Calculated properties

a-Hf0.8Y0.13Al0.07Ox | r²SCAN (remark: a learned potential made the glass) | static relative permittivity 19.4
amorphous La88Nb12 oxide | r2SCAN+rVV10 (remark: a learned potential made the glass) | mass density (ρ) 6.088 g/cm^3 | modulus of elasticity in tension 77.6 GPa | ⟨CN_cation⟩ 6.46 | average nearest-neighbor bond length 2.412 Å | energy of formation -3.59 eV/atom
a-Se0.37Ge0.24S0.2Ag0.19 | r2SCAN with HSE06's shift (remark: a learned potential made the glass; this method failed a lab check: Tauc gap, between like materials) | calculated Tauc optical gap 1.24 eV
amorphous Ti85Ba15 oxide | r2SCAN+rVV10 (remark: a learned potential made the glass) | mass density (ρ) 4.201 g/cm^3 | modulus of elasticity in tension 96.3 GPa | ⟨CN_cation⟩ 6.09 | average nearest-neighbor bond length 2.143 Å | energy of formation -3.34 eV/atom
Si0.449C0.551:H glass (31 at.% H, 2.325 g/cm3) | r²SCAN (remark: a learned potential made the glass) | static relative permittivity 8.08
a-Zn0.36Ga0.25Si0.25Sn0.14O1.52 | r2SCAN with HSE06's shift (remark: a learned potential made the glass) | index of refraction at 633 nm 1.821
a-Ta0.53Ti0.22Nb0.06Te0.19O2.29 | r2SCAN+rVV10 (remark: a learned potential made the glass) | mass density (ρ) 6.304 g/cm^3 | modulus of elasticity in tension 84.5 GPa | ⟨CN_cation⟩ 5.30 | average nearest-neighbor bond length 1.953 Å | energy of formation -2.73 eV/atom
a-HfTiOx (Hf:Ti = 79:21) | r2SCAN+rVV10 (remark: a learned potential made the glass) | mass density (ρ) 8.375 g/cm^3 | modulus of elasticity in tension 152 GPa | ⟨CN_cation⟩ 6.26 | average nearest-neighbor bond length 2.073 Å | energy of formation -3.64 eV/atom
amorphous Si66Zr22Ba12 oxynitride with 66% N | r²SCAN (remark: a learned potential made the glass) | static relative permittivity 12.8
a-Se0.42Te0.35Ge0.23 | r²SCAN (remark: a learned potential made the glass) | static relative permittivity 14.7
a-Zn0.43Si0.3In0.19Al0.08O1.44 | r2SCAN+rVV10 (remark: a learned potential made the glass) | mass density (ρ) 4.496 g/cm^3 | modulus of elasticity in tension 81.1 GPa | ⟨CN_cation⟩ 4.37 | average nearest-neighbor bond length 1.911 Å | energy of formation -2.25 eV/atom
amorphous Fe56Nb20B13Ga11 | r²SCAN (remark: a learned potential made the glass) | mass density (ρ) 7.766 g/cm^3 | average coordination number Z 12.2 | average nearest-neighbor bond length 2.620 Å | energy of formation 0.00757 eV/atom
a-S0.4Se0.34Ge0.19Sb0.07 | a learned potential | mass density (ρ) 3.377 g/cm^3 | number of atoms per unit volume 32.79 atoms/nm³
amorphous hafnium yttrium aluminum zirconium oxynitride (Hf0.4Y0.23Al0.21Zr0.16O1.599N0.12) | r2SCAN+rVV10 (remark: a learned potential made the glass) | mass density (ρ) 6.836 g/cm^3 | modulus of elasticity in tension 143 GPa | ⟨CN_cation⟩ 6.00 | average nearest-neighbor bond length 2.123 Å | energy of formation -3.51 eV/atom
a-Si0.52La0.25Mg0.23O1.65 | r2SCAN+rVV10 (remark: a learned potential made the glass) | mass density (ρ) 3.781 g/cm^3 | modulus of elasticity in tension 84.8 GPa | ⟨CN_cation⟩ 4.98 | average nearest-neighbor bond length 2.043 Å | energy of formation -3.21 eV/atom
a-In0.38Ga0.29Si0.18Sn0.15O1.67 | r2SCAN+rVV10 (remark: a learned potential made the glass) | mass density (ρ) 5.627 g/cm^3 | modulus of elasticity in tension 108 GPa | ⟨CN_cation⟩ 5.09 | average nearest-neighbor bond length 1.998 Å | energy of formation -2.07 eV/atom